First-principles data

Task: estimate the r2SCAN molecular dynamics result for the recoil ejection of SiH2 from the surface of bare p(2×2) buckled-dimer (100) surface of silicon modified by adding 10.2 hydrogen atoms per square nanometer (one run with SiH$_2$ recoiling as a unit at an initial 6.548 eV along the outward normal, bound to the surface by 2 Si–Si bonds, its Si starting 1.27 Å below the uppermost atom, 1.18 nm² supercell at 0 K).
Answer: SiH$_2$ displacement along the outward normal at t = 8.41 fs 0.53 Å, SiH$_2$ displacement along the outward normal at t = 18.07 fs 1.06 Å, SiH$_2$ displacement along the outward normal at t = 29.02 fs 1.53 Å, SiH$_2$ displacement along the outward normal at t = 45.3 fs 2.01 Å, SiH$_2$ displacement along the outward normal at t = 73.9 fs 2.51 Å and SiH$_2$ displacement along the outward normal at t = 124.5 fs 3.01 Å